Simulation summary

compound; symmetry; theory; mean distance from the V site to its 6 nearest neighbours [Å]
VW3S2Se6; Pm, monoclinic; PBE+D3(BJ); 2.475